First-principles data

We ran HSE06 on NbCs₃Se₃Te (space group R3m) and found that its theoretical bandgap is 2.77 eV.

When Y₄AsP₂Se (space group P2/m) (ε_biax = +0.75% in the (001) plane) is calculated with PBEsol, the theoretical bandgap is 0.00 eV.

We ran BLYP on ZnAgAu₂ (space group P4/mmm) and found that its theoretical bandgap is 0.00 eV.

We ran SCAN on Ag₂Li₆B (space group Fm3̄m) (fixed Pd₆Ag₂B cell) and found that its theoretical bandgap is 0.00 eV.